DFT results

Within PBEsol on HSE06 geometries, the Y–Nb complex (Y_Zr–Nb_Zr) in m-zirconia (charge -1, spin 1/2, about C1 symmetry, nucleus: O with 1 Zr at 2.01 Å, 1 Nb at 2.03 Å and 1 Y at 2.29 Å, 2.03 Å from the atom with the most spin) is found to have an isotropic ¹⁷O hyperfine coupling a of 4.53 MHz, an axial ¹⁷O hyperfine coupling b (A∥ = a + 2b) of -3.36 MHz, a quadrupole coupling eQVzz/h of ¹⁷O of -1.48 MHz and a net spin on the atom (in its Voronoi cell) of 0.036 electrons.
The In–C complex (In_Hf–C_O) in m-hafnium oxide (charge 0, spin 1/2, on the O site with 3 Hf at a mean 2.08 Å, about C1 symmetry, nucleus: O with 1 C at 1.45 Å and 2 Hf at 2.13 to 2.15 Å, 1.45 Å from the atom with the most spin) was studied in r2SCAN on HSE06 geometries (remark: in a test radical the isotropic part was over 25% off the all-electron value), where its isotropic ¹⁷O hyperfine coupling a equals -18.1 MHz and its axial ¹⁷O hyperfine coupling b (A∥ = a + 2b) equals -11.1 MHz.
Ir on Ti's site in rutile TiO2 in P42/mnm (charge 0, spin 1/2, about C2h symmetry, nucleus: O with 2 Ti at 1.95 to 1.97 Å and 1 Ir at 1.98 Å, 1.98 Å from the atom with the most spin, mean of 2 alike) was studied in PBEsol on HSE06 geometries, where its isotropic ¹⁷O hyperfine coupling a equals -2.36 MHz, its axial ¹⁷O hyperfine coupling b (A∥ = a + 2b) equals -11.8 MHz, its quadrupole coupling eQVzz/h of ¹⁷O equals -4.36 MHz and its net spin on the atom (in its Voronoi cell) equals 0.076 electrons.
Within r2SCAN on HSE06 geometries, Bi on the Si site in alpha-quartz silica in #154 (charge 0, spin 1/2, about C1 symmetry, nucleus: O with 1 Si at 1.61 Å and 1 Bi at 2.02 Å, 3.38 Å from the atom with the most spin) (remark: in a test radical the isotropic part was over 25% off the all-electron value) is found to have an isotropic ¹⁷O hyperfine coupling a of -51.8 MHz and an axial ¹⁷O hyperfine coupling b (A∥ = a + 2b) of -18.3 MHz.